Compound; Symmetry; System; Method; Result
InAlN₂; P3m1, No. 156; biaxially strained by -0.75% in the (0001) plane; DFT-LDA; lowest ω_opt(Γ) (< 0 if imaginary) 142.1 cm⁻¹
AgBiO₂; R-3m, No. 166; biaxially strained by +1.5% in the (0001) plane; r2SCAN meta-GGA; "lowest ω_opt(Γ) (< 0 if imaginary) -32.85 cm⁻¹; mean clamped-ion dielectric constant 5.936; zero-frequency electronic refractive index (directional average) 2.437; birefringence Δn (ne − no) -0.278"
HfZr₂Nb₂O₁₀; R-3m, No. 166; -; MACE-MPA-0 (machine-learned potential); lowest ω_opt(Γ) (< 0 if imaginary) 72.32 cm⁻¹
Na₂PdC₂; P-3m1, No. 164; biaxially strained by -2% in the (0001) plane; DFT (PBEsol); lowest ω_opt(Γ) (< 0 if imaginary) 91.47 cm⁻¹
Cu2OSe; P-4m2; -; DFT (PBE); lowest ω_opt(Γ) (< 0 if imaginary) 124.6 cm⁻¹
TiS₂; P-3m1, No. 164; +3% (0001) biaxial strain, out-of-plane dimension fixed; DFT-LDA; lowest ω_opt(Γ) (< 0 if imaginary) 145.1 cm⁻¹
CoCu2Al; R-3m; -; EAM (force field); lowest ω_opt(Γ) (< 0 if imaginary) 69.79 cm⁻¹
MgHg₂S₃; P3m1, No. 156; -; SevenNet-l3i5 (machine-learned potential); lowest ω_opt(Γ) (< 0 if imaginary) 24.85 cm⁻¹
rutile SnO2; P42/mnm; +0.8% biaxial strain in the (001) plane; DFT (PBEsol); lowest ω_opt(Γ) (< 0 if imaginary) 110.8 cm⁻¹
Ba₃HfSn₂O₉; Cmmm, No. 65; -; MACE-MPA-0 (machine-learned potential); lowest ω_opt(Γ) (< 0 if imaginary) 77.27 cm⁻¹
CsGeClI₂; Pmmm, No. 47; -; DFT (PBE); lowest ω_opt(Γ) (< 0 if imaginary) -165.6 cm⁻¹
Ag2ZnSnS4; Pmn21; -; PET-MAD-S 1.6 (machine-learned potential); lowest ω_opt(Γ) (< 0 if imaginary) 27.47 cm⁻¹
Tl₄SnS₄; P-43m, No. 215; -; DFT (PBEsol); "lowest ω_opt(Γ) (< 0 if imaginary) 10.70 cm⁻¹; birefringence Δn (ne − no) 0.000"
Li₂H; P-3m1, No. 164; -; SevenNet-0 (machine-learned potential); lowest ω_opt(Γ) (< 0 if imaginary) 229.7 cm⁻¹
wurtzite BeS; -; -; DFT (PBE); "lowest ω_opt(Γ) (< 0 if imaginary) 162.1 cm⁻¹; mean clamped-ion dielectric constant 5.270; zero-frequency electronic refractive index (directional average) 2.296; birefringence Δn (ne − no) 0.026"
w-BN; -; biaxially strained by -1.2% in the (0001) plane; DFT (PBE); lowest ω_opt(Γ) (< 0 if imaginary) 474.4 cm⁻¹
MgCdCl₄; -; 2D sheet, in-plane uniaxial ε = +4%, ⊥ shortest lattice translation; DFT (PBEsol); lowest ω_opt(Γ) (< 0 if imaginary) 68.39 cm⁻¹
hexagonal diamond Sn; P6₃/mmc, No. 194; -; GFN1-xTB (tight binding); lowest ω_opt(Γ) (< 0 if imaginary) 22.23 cm⁻¹
2H delafossite CuInO₂; -; +3.6% [11-20]/[0001] shear strain; PET-OMAD-S (machine-learned potential); lowest ω_opt(Γ) (< 0 if imaginary) 37.80 cm⁻¹
CdZn₃S₂Se₂; P3m1, No. 156; with the lattice vectors of MgZn₃S₂Se₂; PET-OMAD-S (machine-learned potential); lowest ω_opt(Γ) (< 0 if imaginary) 34.68 cm⁻¹
GaAlSb₂; R3m, No. 160; biaxially strained by +2% in the (0001) plane; DFT (PBEsol); lowest ω_opt(Γ) (< 0 if imaginary) 43.46 cm⁻¹
HfZr₂S₆; P-3m1, No. 164; -; MACE-MPA-0 (machine-learned potential); lowest ω_opt(Γ) (< 0 if imaginary) 42.39 cm⁻¹
LuScTe2; R-3m; -; SevenNet-0 (machine-learned potential); lowest ω_opt(Γ) (< 0 if imaginary) 75.64 cm⁻¹
Zn₄Te₃Se; P-43m, No. 215; -; DFT (PBEsol); lowest ω_opt(Γ) (< 0 if imaginary) 52.91 cm⁻¹
In3GaN3As; P3m1; +2% biaxial strain in the (11-20) plane; r2SCAN meta-GGA; lowest ω_opt(Γ) (< 0 if imaginary) 39.65 cm⁻¹
Na₃AgO; Pm-3m, No. 221; biaxially strained by -0.8% in the (001) plane; DFT-LDA; lowest ω_opt(Γ) (< 0 if imaginary) 90.43 cm⁻¹
Al2BN3; -; sheet, +1% biaxial strain in its plane; DFT (PBEsol); lowest ω_opt(Γ) (< 0 if imaginary) 206.5 cm⁻¹
Ag₅CuSn₆; P-3m1, No. 164; -; DFT (PBEsol); lowest ω_opt(Γ) (< 0 if imaginary) 37.69 cm⁻¹
BiAs; R3m; -; PET-OMAD-S (machine-learned potential); lowest ω_opt(Γ) (< 0 if imaginary) 102.3 cm⁻¹
hcp Mg; -; -; PET-OMAD-S (machine-learned potential); lowest ω_opt(Γ) (< 0 if imaginary) 126.9 cm⁻¹
HfSnSi₂O₈; Immm, No. 71; -; MACE-MPA-0 (machine-learned potential); lowest ω_opt(Γ) (< 0 if imaginary) 68.27 cm⁻¹
NaLiCl₂; P4/mmm, No. 123; -; WC; lowest ω_opt(Γ) (< 0 if imaginary) 30.23 cm⁻¹